First-principles data

Calculations on Al2As7B2In4Sb (space group Amm2, orthorhombic) with r²SCAN yield a density of 5.199 g/cm³, a mean distance to the nearest neighbour of 2.348 Å, a lattice constant a of 8.020 Å, a lattice constant b of 8.022 Å, a lattice constant c of 11.73 Å and a mean distance from Sb to its nearest neighbour of 2.419 Å.
With PBE+D3(BJ), we obtain for a two-dimensional (2D) nanosheet of SSb2SeTe (space group R3m, rhombohedral) (1L) (remark: doubtful) an ionization potential of 4.93 eV.
Calculations on an eta-AuSn4(0 0 1) slab (space group Ccce, orthorhombic) (9.8 Å slab) with r²SCAN yield a surface energy of 0.43 J/m².
Calculations on S2Se2TiZr (space group P-3m1, trigonal) with PBE+D3(BJ) yield an elastic constant C33 of 50.38 GPa and an elastic constant C44 of 16.53 GPa.
Calculations on a two-dimensional (2D) nanosheet of Bi2GeTe4 (space group R-3m, rhombohedral) (1L) with LDA yield a formation energy of -0.12 eV per atom.
With MACE-MPA-0 (machine-learned potential), we obtain for the (010) surface of Ge5SSe2Te2 (space group Cm) (8.0 Å film) a surface energy of 0.15 J/m².
With PET-MAD-S 1.6+D3(BJ) (machine-learned potential), we obtain for the (100) surface of Sb2BiBrI2 (space group P21) (8.7 Å film) (remark: doubtful) a surface energy of 0.16 J/m².
Calculations on the (010) surface of PbSi2Ge3 (space group Imm2) (12.2 Å film) with r²SCAN (remark: doubtful: it includes the strain energy of another functional's geometry) yield a surface energy of 1.13 J/m².
Calculations on a N2NbTa(11-20) slab (space group P-6m2, hexagonal) (7.3 Å slab) with r²SCAN yield a calculated band gap of 0.00 eV.
Calculations on lanthanum replacing thorium in Si2Tc2Th (space group I4/mmm, tetragonal) (+1.6% biaxial strain in the (001) plane (indexed on the ordered cell), 1 in 5) with r²SCAN yield a density of states within about 0.4 eV of the Fermi level of 0.830 states/eV per atom.
With PBE, we obtain for tellurium replacing iodine in NaCl-type IK (1 of 16 replaced) a lattice constant a of 7.192 Å, a mean distance from the doped site to its 6 nearest neighbours of 3.621 Å and a change in volume per atom of 0.217 %.
With r²SCAN, we obtain for a two-dimensional (2D) nanosheet of Se2V (space group P-3m1, trigonal) (N = 4 layers) a density of states within about 0.2 eV of the Fermi level of 0.430 states/eV per atom, a spin polarisation near the Fermi level of 46.86 % and a largest spin moment on one atom of 1.195 μB.
Calculations on an O7Sc2SiTi(0 1 0) slab (space group Cm, monoclinic) (4.4 Å slab) with PBE yield a calculated band gap of 3.10 eV.
With PBEsol, we obtain for tin replacing niobium in Mo2Nb (space group P-3m1, trigonal) (biaxially strained by +2.4% in the (0001) plane ({111} in cubic notation), 11.1% replaced by tin) a lattice constant a of 4.575 Å, a lattice constant c of 2.714 Å, a mean distance from the doped site to its 8 nearest neighbours of 2.827 Å and a change in volume per atom of 0.556 %.
Calculations on a Cu(3 1 1) slab (7.5 Å slab) with EAM (force field) yield a surface energy of 1.41 J/m². In experiments on Cu (Fm-3m), the mean surface energy is 1.725 J/m² (crystal-vapor).
Calculations on a Cu3Fe(1 1 0) slab (space group P4/mmm, tetragonal) (3.6 Å slab) with PBE yield a mean distance to the nearest neighbour of 2.475 Å, a distance between the film's outermost nuclei of 1.752 Å and a shortest distance between two atoms of 2.383 Å.